DFT results

1. Hg$_3$ZnTe$_4$ [Pc]: SCAN+rVV10 (remark: doubtful: it includes the strain energy of another functional's geometry) formation enthalpy -0.2 eV atom⁻¹
2. Hg$_3$AsCl$_2$Br [Pm]: DFT (PBEsol) formation enthalpy -0.4 eV atom⁻¹
3. Zr$_3$CN$_2$ [P$\bar{6}$m2]: PET-OMat-S (machine-learned potential) formation enthalpy -1.4 eV atom⁻¹
4. BiTe2I4 [P-1]: rev-vdW-DF2 formation enthalpy -0.5 eV atom⁻¹
5. Hf$_3$Rh [Cmcm]: mBEEF formation enthalpy -0.4 eV atom⁻¹
6. TaMoCo$_5$Pt [P4/mmm]: DFT-LDA (remark: doubtful: it includes the strain energy of another functional's geometry) formation enthalpy -0.3 eV atom⁻¹
7. IrRu$_6$ [R$\bar{3}$m]: r2SCAN meta-GGA formation enthalpy 0.1 eV atom⁻¹
8. Zr$_3$Pd$_2$Ni$_2$P$_4$ [Pm]: DFT (PBEsol) formation enthalpy -1.1 eV atom⁻¹
9. LiK$_2$F$_6$ [P$\bar{6}$2m]: DFT (PBEsol) formation enthalpy -1.6 eV atom⁻¹
10. CaTiPb$_2$O$_6$ [F$\bar{4}$3m]: r2SCAN meta-GGA formation enthalpy -2.1 eV atom⁻¹
11. TiV$_4$Pt$_3$ [Cmmm]: r2SCAN meta-GGA formation enthalpy -0.5 eV atom⁻¹
12. Sr2Pb2Mg2P2BiSb [Cm]: vdW-DF3-opt1 (remark: doubtful: it includes the strain energy of another functional's geometry) formation enthalpy -0.6 eV atom⁻¹
13. Sc$_2$AsSb [P6$_3$/mmc]: MACE-MPA-0 (machine-learned potential) formation enthalpy -1.2 eV atom⁻¹
14. ScAuSn$_5$ [P4/mmm]: r²SCAN+SOC (remark: doubtful: it includes the strain energy of another functional's geometry) formation enthalpy -0.1 eV atom⁻¹
15. Ti$_5$ZnGa$_2$ [I4/mmm]: PET-OMAD-S (machine-learned potential) formation enthalpy -0.3 eV atom⁻¹
16. InGaAl5Sb7 [R3m]: r2SCAN meta-GGA formation enthalpy -0.2 eV atom⁻¹